Computed values

compound; space group; functional; net spin moment [μ_B/atom]
Zr2Fe3Ga; R-3m; DFT (PBE); 0.62